Calculated properties

Calculations on interstitial Co (Co_i) in Rh5W [Cmmm] with r2SCAN yield a Co binding energy (one added atom) of -4.08 eV, a relaxation volume of one Co interstitial of 19.4 Å3 and a M_tot(host cell + one Co atom) − M_tot(host cell) of 1.75 μB. With HSE06, we obtain for γ-orthorhombic B a total magnetic moment per atom of 0.00 μ_B/atom.